Task: estimate the r2SCAN+rVV10 result for SiH2(NHtBu)2 adsorbed on Mo(110), with half a layer of O in threefold hollows (2×1) (coverage 0.55 per nm², intact) (remark: at best metastable, as a reacted form is lower in r2SCAN+rVV10).
Answer: shortest H(adsorbate)-Mo(surface) bond length 1.92 Å, shortest H···O hydrogen-bond distance (adsorbate N-H donor) 1.96 Å, largest-magnitude change in Si-H bond length on adsorption (signed) 0.096 Å, largest-magnitude change in C-N bond length on adsorption (signed) 0.040 Å and largest-magnitude change in Si-N bond length on adsorption (signed) -0.022 Å